DFT results

1. CaAg2SiS4 in I222: SCAN+rVV10 hole conductivity effective mass (directional harmonic mean) 0.393 m0, median optical excitation energy 5.954 eV
2. SnB2O3F2 in P31m: optB88-vdW hole conductivity effective mass (directional harmonic mean) 1.564 m0
3. Zr4I4Br3Cl in P1: DFT (LDA) (remark: doubtful: the gap is so narrow that the bands may be inverted) hole conductivity effective mass (directional harmonic mean) 0.825 m0
4. Sr2PbS3 in C2/c: DFT (LDA) hole conductivity effective mass (directional harmonic mean) 1.014 m0
5. rhombohedral perovskite BiAlO3: DFT (r2SCAN) hole conductivity effective mass (directional harmonic mean) 1.558 m0
6. Cs2FeF4 in I4/mmm: DFT (r2SCAN) (remark: doubtful) hole conductivity effective mass (directional harmonic mean) 4.614 m0
7. Mg2CdS2Se in Cmc2_1: r²SCAN+D4 hole conductivity effective mass (directional harmonic mean) 0.691 m0
8. AlVNb2O8 in Cm: MVS (remark: doubtful: the gap is so narrow that the bands may be inverted) hole conductivity effective mass (directional harmonic mean) 5.088 m0
9. RbLiSnCl6 in P312: DFT (r2SCAN) (remark: doubtful) hole conductivity effective mass (directional harmonic mean) 5.629 m0
10. KInSbH in R3m: HISS (remark: doubtful) hole conductivity effective mass (directional harmonic mean) 0.220 m0
11. BaSrSH2 in C2/m: DFT (PBEsol) hole conductivity effective mass (directional harmonic mean) 0.580 m0, shear modulus (VRH average) 23.59 GPa, modulus of elasticity (Hill average) 59.24 GPa, highest zone-center phonon frequency of the computed cell 839.3 cm-1, enthalpy of mixing ΔH_mix from the P-3m1 end members Ba2SH2 and Sr2SH2 10.79 meV per atom, Hill-averaged Poisson ratio 0.256
12. CdAl4SbAs3Se in Pm: DFT (PBEsol) hole conductivity effective mass (directional harmonic mean) 0.267 m0, median optical excitation energy 4.060 eV, enthalpy of mixing ΔH_mix from the R3m end members CdAl4As4Se and CdAl4Sb4Se 12.57 meV per atom
13. ordered Bi2S0.5TeSe1.5 in Cm: GLLB-SC hole conductivity effective mass (directional harmonic mean) 0.340 m0
14. LaY2AlO6 in R3: DFT (PBEsol) hole conductivity effective mass (directional harmonic mean) 1.467 m0, shear modulus (VRH average) 68.17 GPa, modulus of elasticity (Hill average) 177.6 GPa, elastic tensor component C11 291.2 GPa, elastic tensor component C12 117.5 GPa, elastic tensor component C13 79.93 GPa
15. TaS2H in R3m: r²SCAN+D3(BJ) hole conductivity effective mass (directional harmonic mean) 0.869 m0
16. Ba2Al3GaSe8 in Pm: DFT (LDA) hole conductivity effective mass (directional harmonic mean) 0.812 m0
17. KLi2VO4 in I-42m: DFT (PBEsol) (remark: doubtful) hole conductivity effective mass (directional harmonic mean) 2.728 m0
18. ordered ZrS1.5Se0.5 in C2/m: rVV10 hole conductivity effective mass (directional harmonic mean) 0.334 m0, shear modulus (VRH average) 15.53 GPa, modulus of elasticity (Hill average) 40.66 GPa, Hill-averaged Poisson ratio 0.309
19. Ir4Bi3SbSe4 in R3: DFT (PBEsol) hole conductivity effective mass (directional harmonic mean) 0.348 m0, median optical excitation energy 2.664 eV, enthalpy of mixing ΔH_mix from the P213 end members IrBiSe and IrSbSe 4.128 meV per atom
20. ordered AlP0.5As0.5 in I-42d: WC hole conductivity effective mass (directional harmonic mean) 0.282 m0
21. CuSO4 in P21/m, sheet, 2 layers: HSE06+D3(BJ) (remark: not the ground state; doubtful) hole conductivity effective mass (directional harmonic mean) 2.259 m0
22. CaMgZn2Se4 in Amm2: TASK (remark: doubtful) hole conductivity effective mass (directional harmonic mean) 1.653 m0
23. ordered RbKAgAs0.25P0.75 in Cm: DFT (PBEsol) (remark: doubtful) hole conductivity effective mass (directional harmonic mean) 2.615 m0
24. ordered AuBr0.5I0.5 in P4_2cm, two-dimensional crystal, layer count 2: DFT (r2SCAN) hole conductivity effective mass (directional harmonic mean) 0.421 m0
25. Ga2S3 in Cmc2_1, two-dimensional crystal, layer count 2: rVV10 hole conductivity effective mass (directional harmonic mean) 1.616 m0
26. MgZnGeSiAs4 in I-4: PBEsol+D3(BJ) hole conductivity effective mass (directional harmonic mean) 0.180 m0
27. ordered Ca2Zn0.5Cd0.5N2 in Cmmm: DFT (PBEsol) hole conductivity effective mass (directional harmonic mean) 0.667 m0, shear modulus (VRH average) 46.53 GPa, modulus of elasticity (Hill average) 118.0 GPa, highest zone-center phonon frequency of the computed cell 639.3 cm-1, enthalpy of mixing ΔH_mix from the I4/mmm end members Ca2ZnN2 and Ca2CdN2 7.077 meV per atom, Hill-averaged Poisson ratio 0.269
28. CdSiSb2 in I-42d: DFT (r2SCAN) hole conductivity effective mass (directional harmonic mean) 0.087 m0, shear modulus (VRH average) 25.93 GPa, modulus of elasticity (Hill average) 66.58 GPa, elastic tensor component C11 76.86 GPa, elastic tensor component C12 37.92 GPa, elastic tensor component C13 40.70 GPa
29. WSTe in Imm2, sheet, 2 layers: rVV10 hole conductivity effective mass (directional harmonic mean) 2.506 m0
30. K2PdTe2 in Immm: DFT (LDA) (remark: doubtful: the gap is so narrow that the bands may be inverted) hole conductivity effective mass (directional harmonic mean) 0.425 m0
31. ordered WS1.5Te0.5 in P2/m, two-dimensional crystal, layer count 2: TASK hole conductivity effective mass (directional harmonic mean) 1.744 m0
32. BaCa2MgSnSiO8 in P3: DFT (PBEsol) hole conductivity effective mass (directional harmonic mean) 2.484 m0, highest zone-center phonon frequency of the computed cell 907.2 cm-1